Calculated properties

At the DFT-HSE06 level, Zn2GeSe4 in I-42m, No. 121 shows a calculated bandgap of 2.53 eV.
At the r2SCAN+rVV10 level, CaZnBi2 in I4/mmm, No. 139 shows a calculated bandgap of 0.00 eV.